With r2SCAN+rVV10, we obtain for the reaction Si-CH3 + HF → Si-F + CH4 of one molecule with one Si-CH3 bond in organosilicate glass (SiCOH) with CH3/Si = 1/3 (Si$_{30}$C$_{10}$O$_{55}$H$_{30}$ model) (at one 1.84 Å bond picked for a low transition state, with the attacked Si bonded to 3 O and 1 C, and the leaving C to 3 H and 1 Si at angles of 110°, 111° and 112° to the bond) (remark: the glass is a bond-switching model) a ZPE correction to the energy of the reactant complex (relative to the isolated molecule and pristine glass) of 0.07 eV, a ΔZPE‡ relative to the separated gas molecule and glass host of -0.03 eV and a zero-point energy correction to the energy of reaction (from the gas-phase molecule and the empty glass, with the by-product released as free gas) of 0.03 eV.
With r2SCAN+rVV10, we obtain for the reaction Si-CH3 + NH3 → Si-NH2 + CH4 of one molecule with one Si-CH3 bond in amorphous organosilicate dielectric (SiCOH) averaging 0.67 methyl groups per silicon atom (simulated as Si$_{27}$C$_{18}$O$_{45}$H$_{54}$) (at one 1.83 Å bond picked for a low transition state, with the attacked Si bonded to 3 O and 1 C, and the leaving C to 3 H and 1 Si at angles of 110°, 110° and 113° to the bond) (remark: the glass is a bond-switching model) a ZPE correction to the energy of the reactant complex (relative to the isolated molecule and pristine glass) of 0.13 eV, a ΔZPE‡ relative to the separated gas molecule and glass host of -0.06 eV and a zero-point energy correction to the energy of reaction (from the gas-phase molecule and the empty glass, with the by-product released as free gas) of -0.01 eV.
With r2SCAN+rVV10, we obtain for the reaction Si-O + H2 → Si-H + H-O of one molecule with one Si-O bond in SiO$_{2}$ glass (at one 1.62 Å bond picked as typical, with the attacked Si bonded to 4 O, and the leaving O to 2 Si at an angle of 139° to the bond) (remark: a learned potential made the glass) a ZPE correction to the energy of the reactant complex (relative to the isolated molecule and pristine glass) of 0.08 eV and a zero-point contribution to the energy of reaction (referenced to the isolated molecule and pristine glass) of 0.27 eV.
Calculations on the reaction Si-C + H2O → Si-OH + H-C of one molecule with one Si-C bond in hydrogenated a-SiCN containing 39 atom % H (Si$_{36}$N$_{22}$C$_{28}$H$_{54}$ supercell) (at one 1.89 Å bond picked for a low product, with the attacked Si bonded to 1 H, 1 N and 2 C, and the leaving C to 1 H and 3 Si at angles of 90°, 110° and 146° to the bond) with r2SCAN+rVV10 (remark: the glass is a bond-switching model) yield a ZPE correction to the energy of the reactant complex (relative to the isolated molecule and pristine glass) of 0.04 eV, a ΔZPE‡ relative to the separated gas molecule and glass host of -0.06 eV and a zero-point contribution to the energy of reaction (referenced to the isolated molecule and pristine glass) of 0.09 eV.
Calculations on the reaction Si-N + HF → Si-F + H-N of one molecule with one Si-N bond in silicon-rich a-SiN:H ([H] = 13 at.%, cell composition Si$_{52}$N$_{56}$H$_{16}$) (at one 1.75 Å bond picked as typical, with the attacked Si bonded to 4 N, and the leaving N to 3 Si at angles of 118° and 127° to the bond) with r2SCAN+rVV10 (remark: the glass is a bond-switching model) yield a ZPE correction to the energy of the reactant complex (relative to the isolated molecule and pristine glass) of 0.07 eV.
With r2SCAN+rVV10, we obtain for the reaction P-O + H2 → P-H + H-O of one molecule with one P-O bond in borophosphosilicate glass with a 3:2:14 molar ratio of boron to phosphorus to silicon (model composition Si$_{28}$B$_{6}$P$_{4}$O$_{75}$) (at one 1.56 Å bond picked for a low transition state, with the attacked P bonded to 4 O, and the leaving O to 1 P and 1 Si at an angle of 152° to the bond) (remark: the glass is a bond-switching model) a ZPE correction to the energy of the reactant complex (relative to the isolated molecule and pristine glass) of 0.17 eV.
Calculations on the reaction Si-C + H2O → Si-OH + H-C of one molecule with one Si-C bond in hydrogenated a-SiCN containing 21 atom % H (Si$_{46}$N$_{32}$C$_{26}$H$_{28}$ supercell) (at one 1.92 Å bond picked for a low transition state, with the attacked Si bonded to 2 N and 2 C, and the leaving C to 1 H and 3 Si at angles of 84°, 111° and 113° to the bond) with r2SCAN+rVV10 (remark: the glass is a bond-switching model; this glass's gap and easiest reactions may be those of defects; counted from a lower form of the glass) yield a ZPE correction to the energy of the reactant complex (relative to the isolated molecule and pristine glass) of 0.10 eV and a zero-point contribution to the energy of reaction (referenced to the isolated molecule and pristine glass) of 0.15 eV.
With r2SCAN+rVV10, we obtain for the reaction Si-C + H2O → Si-OH + H-C of one molecule with one Si-C bond in OSG (SiCOH) with a Si-CH$_{2}$-Si to Si-O-Si ratio of 1:3 (Si$_{32}$C$_{16}$O$_{48}$H$_{32}$ cell) (at one 1.87 Å bond picked as typical, with the attacked Si bonded to 2 O and 2 C, and the leaving C to 2 H and 2 Si at angles of 108°, 108° and 120° to the bond) (remark: the glass is a bond-switching model) a ZPE correction to the energy of the reactant complex (relative to the isolated molecule and pristine glass) of 0.07 eV, a ΔZPE‡ relative to the separated gas molecule and glass host of -0.04 eV and a zero-point contribution to the energy of reaction (referenced to the isolated molecule and pristine glass) of 0.14 eV.